Computed values

Compound & Symmetry & Theory & Result \\
\hline
TlF$_3$·H$_2$O & C2/m, #12 & HSE & theoretical bandgap 4.0 eV \\
ZnPb$_2$Si$_2$O$_7$(0 0 1) & Fddd, #70 & r²SCAN & E$_{ad}$ for H$_2$O adsorption -0.77 eV \\